We ran PBEsol ΔSCF on r2SCAN+rVV10 geometries on a surface Hf atom (bonded to 6 O, and to O of the adsorbate; 1.1 Å below the adsorbate-free surface's top heavy atom) beside intact adsorbed acetylacetone (enol) on bare (001) surface of monoclinic HfO2 (adsorption density 0.95 nm⁻²) (remark: its lab check passed, but had no case like this; the surface is metastable, as it has a lower form; at best metastable, as a reacted form is lower; a bond of the surface opens; less sure for a transition metal in a compound) and found that its Hf 4f7/2 chemical shift referenced to the substrate's own Hf 4f7/2 line is 0.14 eV. We ran PBEsol on Al substituting for Si at the Σ11 (113)[1-10] symmetric tilt grain boundary in fluorite NiSi2 (one solute atom per 0.72 nm²) (remark: not checked against measurements) and found that its E_seg at the most stable segregation site, relative to a substitutional site in bulk NiSi2 (negative if bound) is 0.05 eV. We ran r2SCAN+rVV10 on the reaction Zr(NMe2)4 → Zr(NMe2)3* + NMe2* (Zr(NMe2)4 = tetrakis(dimethylamido)zirconium) on Co(0001) (clean surface) (surface cell area 0.84 nm²) (remark: not checked against measurements) and found that its ΔE, separated reactants → adsorbed products is -2.63 eV. We ran harmonic transition-state theory on r2SCAN+rVV10//rev-vdW-DF2 on the dissociation of SiClOCH(CH2N(CH3)2)(CH3)* into dmap* and SiCl* on Ni/Si-terminated NiSi(111) (dmap: 1-dimethylamino-2-propoxide) (remark: the same calculation in rev-vdW-DF2 missed its lab check on barriers; the saddle has no imaginary mode on a rigid slab; the barrier may be too low, as DFT didn't follow the whole path) and found that its log10(k_f/s⁻¹) at 200 °C is 10.3, its log10(k_f/s⁻¹) at 300 °C is 10.7, its log10(k_f/s⁻¹) at 400 °C is 11.0 and its log10 of the reverse rate constant in s⁻¹ at 300 °C, per site at unit coverages is 4.7. We ran r2SCAN-D4//ωB97X-D3(BJ) on gas-phase negative ion formation via e⁻ + CClBrI2 → CClBrI⁻ + I (remark: not checked against measurements) and found that its thermochemical threshold at 0 K is -0.83 eV. When the point defect O(i) in NiAl [#221] (another low-energy site, O with 2 Al and 4 Ni neighbors, 1.43 Å from the nearest ideal Al lattice position) is calculated with PBEsol on rescaled r2SCAN geometries (remark: not checked against measurements), the energy relative to the most stable r2SCAN site (O with 2 Al and 2 Ni neighbors) excluding zero-point energy is 0.13 eV. We ran rev-vdW-DF2 on Mn in place of one Ir atom 2.2 Å below the Ir(111) surface (remark: this method missed its lab check on pure metals) and found that its substitution energy relative to an isolated Mn atom and bulk Ir is -4.83 eV and its impurity segregation energy, E(this site) − E(same site type 4.4 Å deep) is -0.32 eV. When gaseous MoF2Cl (name: chlorodifluoromolybdenum) is calculated with binary-encounter-Bethe (BEB) theory on Hartree-Fock orbitals with an ωB97M-V threshold (remark: not checked against measurements; Hartree-Fock's electronic state may differ from DFT's), the total electron-impact ionization cross section at 10 eV is 0.0175 Å², the total electron-impact ionization cross section at 12 eV is 0.136 Å², the total electron-impact ionization cross section at 15 eV is 0.700 Å², the total electron-impact ionization cross section at 20 eV is 2.30 Å², the total electron-impact ionization cross section at 30 eV is 5.07 Å² and the total electron-impact ionization cross section at 50 eV is 7.62 Å². We ran r2SCAN+rVV10 on a substrate-free film of 6 cation layers cut parallel to (10-10) from a wurtzite-type GaN crystal (P63mc) (cell: 2×1, cell area: 33 Å², H2O uptake: 5 per face per cell) (remark: not checked against measurements) and found that its surface excess stress parallel to the cell edge of length 6.37 Å (positive values indicate tension) is 0.35 N/m, its surface stress τ transverse to the 6.37 Å unit-cell edge (τ > 0 tensile) is 0.15 N/m and its absolute shear surface stress along the 6.37 Å lattice vector is 0.00 N/m. When Ru_n (n = 6) on an α-cristobalite SiO2(101) slab carrying 4.9 surface NH2 groups/nm² (putative global minimum, unreacted with the surface) is calculated with r2SCAN+rVV10 (remark: this method missed its lab check; may include a change of the surface itself; the surface is metastable, as it has a lower form), the E/atom above the bulk metal is 2.92 eV, the cohesive energy per atom of the adsorbed cluster, including its bonding to the surface, vs. free atoms (positive = bound) is 3.75 eV and the E_frag (4 + 2 atoms, fragments adsorbed) is 4.40 eV. When In,Ta-codoped polar orthorhombic HfO2 (Pca2₁) with 3.12% In and 3.12% Ta on the cation sites (stress-free, one Hf30InTaO64 SQS, monodomain, 1 = long axis, 3 = polarization direction with fluorite as the nonpolar reference) is calculated with r2SCAN+rVV10 (remark: not checked against measurements), the piezoelectric strain coefficient d33 is -2.0 pm/V, the piezoelectric strain coefficient d31 is -2.9 pm/V, the piezoelectric strain coefficient d32 is -1.7 pm/V, the piezoelectric strain coefficient d15 is -2.5 pm/V, the piezoelectric strain coefficient d24 is 6.5 pm/V and the effective piezoelectric coefficient d33,f of a clamped film along c is -3.48 pm/V. We ran r2SCAN + transition-state theory on an O vacancy in amorphous Ga-Zn oxide (Ga:Zn = 2:1) (168-atom sample no. 2) (remark: a learned potential made the glass; not checked against measurements) and found that its E_a from an Arrhenius fit of the defect diffusivity over 100–400 °C, charge state +2 is 1.63 eV and its log10 D_0 (cm²/s), q = +2, 100–400 °C is 0.7.